HSE06 hybrid DFT run on Sr3B2S6 [C2/c, No. 15] finished: theoretical least direct gap = 3.35 eV, theoretical band gap with spin-orbit coupling = 3.30 eV
HSE06 hybrid DFT run on MgCaGeO4 [Pnma, No. 62] finished: theoretical least direct gap = 5.56 eV